Calculated properties

Q: What does LDA give for the (100) surface of RhO₂ (space group P4₂/mnm) (6.7 Å film)?
A: The WF is 6.71 eV.

Task: estimate the HSE06@PBE result for a 2D sheet of AuTlI₄ (space group P2₁/c) (2 layers).
Answer: calculated minimum vertical band gap 0.939 eV

Q: What does rev-vdW-DF2 give for a sheet of α-SnO (space group P4/nmm) (2 layers)?
A: The average nearest-neighbour interatomic distance is 2.244 angstrom, the geometric thickness (center to center of the outermost atoms) is 7.261 angstrom and the mean interlayer d-spacing is 4.908 angstrom.

Q: What does PBEsol give for the (10-11) surface of Ba2N (space group R-3m) (10.1 Å film)?
A: The WF is 2.09 eV.